Calculated properties

DFT-PBEsol gives Pb4SnTe5 (No. 166) an average volume per atom of 33.0 Å^3/atom.